LAK on r2SCAN geometries run on InGaZnO₄ with an amorphous structure, O atom (bonded to 2 In and 1 Zn; 2.87 Å from the defect) at interstitial H (charge -1; as H on metal; nearest metals Zn at 1.8 Å, In at 1.8 Å, In at 2.6 Å, In at 3.2 Å and Ga at 3.3 Å) (remark: such values missed their lab check; a learned potential made the glass; usually not the lowest form at this charge; includes a lasting rearrangement of the glass) finished: oxygen-17 quadrupolar coupling C_Q = 3.64 MHz